DFT results

formula	symmetry	system	theory	magnetic moment of Mn (in the lowest state) [μB]
vanadium aluminium carbide (V2AlC)	P63/mmc	Mn diffusing interstitially	optB86b-vdW on r2SCAN geometries	0.92